Calculated properties

| crystal | space group | case | theory | remark | result |
|---|---|---|---|---|---|
| BaSrZn4Bi4 | P4/mmm | superlattice, 1/1 stacking | PET-OMat-S (machine-learned potential) | - | E_f -0.33 eV per atom |
| LuScNi2Al4 | Amm2 | superlattice, 1/1 stacking | r2SCAN | - | average volume per atom 16.3 Å3/atom |
| 1T-TaSe2 | P-3m1 | - | r²SCAN+D3(BJ) | - | D(E) averaged from about 0.4 eV below to about 0.4 eV above EF 0.467 states/eV per atom; G_Hill 30.27 GPa; E_Hill 73.56 GPa; single-crystal elastic constant C11 145.9 GPa; single-crystal elastic constant C12 27.44 GPa; single-crystal elastic constant C13 12.83 GPa |
| Hf3Ru2Ir | P4/mmm | - | r2SCAN | - | cell length a 3.264 angstrom; c 9.591 angstrom; ρ 15.11 g cm⁻³; mean NN distance 2.803 angstrom; average distance d_avg from Hf to the 8 nearest atoms 2.808 angstrom |
| Sr4CaCdN2Bi2 | P4/mmm | superlattice, 1/1 stacking | r2SCAN | - | E_f -0.95 eV per atom |
| NaPoS2 | I4_1/amd | - | PBEsol | - | computed bandgap 0.00 eV |
| Mn2Ga2Se5 | - | freestanding sheet, double layer, interlayer rotation 180°, Se over a subsurface Se site | r2SCAN | doubtful | degree of spin polarisation around EF 76.72 % |
| NaLaNiCuAs2 | P-6m2 | superlattice, 2/2 stacking | HSE06 | - | average volume per atom 20.4 Å3/atom |